Formula & Symmetry & System & experimental value & Method & Remark & Result \\
\hline
Ag$_2$GeMnS$_4$ & #82 & phosphorus at the sulfur position, 1 in 16 & - & HSE06 & - & calculated largest gap near E$_F$ 1.152 eV; calculated gap between the highest occupied and lowest unoccupied levels 0.508 eV; total spin moment m$_s$ of the cell 1 Bohr magnetons; largest local magnetic moment (spin contribution) 4.437 Bohr magnetons \\
YGa4 & Imma & (100) surface, 6.6 Å film & - & HSE06 & doubtful: it includes the strain energy of another functional's geometry & surface formation energy 0.87 J m⁻² \\
AgAl$_3$Cu$_4$ & #51 & gold at the silver position, 1 in 4 & - & PET-OMat-S (machine-learned potential) & - & ΔE$_{sub}$ -0.52 eV \\
Ni5Si & Cmmm & neutral Ni vacancy (site 3 of 3), 36-atom cell & - & HSE06 & - & density of states N(E) averaged over approximately E$_F$ ± 0.4 eV 0.276 states/eV per atom; spin polarization ratio near the Fermi energy -8.62 %; largest local magnetic moment (spin contribution) 0.852 Bohr magnetons \\
Fe$_2$NiTe$_2$ & - & gallium at the iron position in a sheet, 1 in 8 & - & r2SCAN & - & density of states N(E) averaged over approximately E$_F$ ± 0.4 eV 0.493 states/eV per atom; spin polarization ratio near the Fermi energy -22.38 %; largest local magnetic moment (spin contribution) 3.205 Bohr magnetons \\
CuSc$_3$ & #71 & - & - & HSE06 & - & density of states N(E) averaged over approximately E$_F$ ± 0.2 eV 0.707 states/eV per atom; average v$_F$ 3.469 10⁵ m/s \\
tetragonal silver indium sulfide & - & vanadium at the silver position, 25% V & undoped AgInS2 (chalcopyrite, I-42d): band gap 1.9 eV & DSH & doubtful: the moment doesn't fit the electron count, so bands are partly filled on this k-mesh & calculated largest gap near E$_F$ 0.643 eV; calculated gap between the highest occupied and lowest unoccupied levels 0.000 eV; total spin moment m$_s$ of the cell 3 Bohr magnetons; largest local magnetic moment (spin contribution) 2.635 Bohr magnetons \\
Al$_2$Au$_4$Mn & #139 & neutral manganese vacancy, 28-atom cell & - & N12 & - & density of states N(E) averaged over approximately E$_F$ ± 0.4 eV 0.475 states/eV per atom; spin polarization ratio near the Fermi energy -5.24 %; largest local magnetic moment (spin contribution) 3.331 Bohr magnetons \\
(100) HfNbPd surface & #129 & 5.1 Å film & - & BEEF-vdW & - & density of states N(E) averaged over approximately E$_F$ ± 0.2 eV 1.086 states/eV per atom \\
As$_2$BaNi$_2$O$_8$ & #148 & germanium at the arsenic position, 1 in 8 & - & HSE06 & - & calculated largest gap near E$_F$ 4.055 eV; calculated gap between the highest occupied and lowest unoccupied levels 0.550 eV; total spin moment m$_s$ of the cell 15 Bohr magnetons; largest local magnetic moment (spin contribution) 1.748 Bohr magnetons \\
A15 IrMo$_3$ & - & gallium at the iridium position, 1 in 8 & - & SOGGA & - & density of states N(E) averaged over approximately E$_F$ ± 0.4 eV 0.969 states/eV per atom \\
Au$_3$In & #221 & neutral gold vacancy, 32-atom cell & - & OFR2 & - & density of states N(E) averaged over approximately E$_F$ ± 0.4 eV 0.347 states/eV per atom \\
PdAuIn2 & P4/mmm & - & - & LDA & - & calculated energy gap 0.00 eV \\
BeS$_3$Se$_3$Zn$_5$ & #8 & tellurium at the sulfur position (site 2 of 3), 1 in 9 & - & r2SCAN & - & ΔE$_{sub}$ 1.15 eV \\
(11$\bar{2}$0) Co$_3$Cu$_2$Ni surface & #187 & 7.4 Å film & - & HISS & - & vacuum work function 4.31 eV \\
aluminium vanadate & #227 & - & - & HSE06 & - & mass density 3.619 g/cc; average nearest-neighbour interatomic distance 1.717 angstrom; a 8.046 angstrom; Al–neighbour distance averaged over the 8 closest atoms 2.561 angstrom \\
Mo5Ag & C2/m & (110) surface, 7.7 Å film & - & r2SCAN & - & density of states N(E) averaged over approximately E$_F$ ± 0.2 eV 0.805 states/eV per atom \\
Cu$_2$Sb$_2$Se$_5$ & #12 & two-dimensional (2D) nanosheet, 2 layers & - & LDA & - & density of states N(E) averaged over approximately E$_F$ ± 0.2 eV 0.556 states/eV per atom \\
(10$\bar{1}$0) GeNi$_3$Si$_2$Ti$_3$ surface & #189 & 5.3 Å film & - & HSE06 & doubtful: it includes the strain energy of another functional's geometry & surface formation energy 2.89 J m⁻² \\
MoPtPd & Imm2 & (110) surface, 11.2 Å film & - & HISS & doubtful: it includes the strain energy of another functional's geometry & surface formation energy 2.25 J m⁻² \\
LaMg$_8$ & #139 & - & - & mBEEF & - & density of states N(E) averaged over approximately E$_F$ ± 0.2 eV 0.383 states/eV per atom \\
AlMg$_2$Zn$_2$ & #127 & - & - & HSE06 & doubtful: it includes the strain energy of another functional's geometry & heat of formation -0.01 eV atom⁻¹ \\
(11$\bar{2}$0) lead telluride surface & #194 & 6.7 Å film & - & r2SCAN & - & average nearest-neighbour interatomic distance 3.182 angstrom; vertical distance between the film's topmost and bottommost nuclei 4.282 angstrom; minimum nearest-neighbour distance 3.151 angstrom \\
(101) AlAu$_2$La$_2$ surface & #127 & 10.8 Å film & - & vdW-DF3-opt1 & doubtful: it includes the strain energy of another functional's geometry & surface formation energy 1.15 J m⁻² \\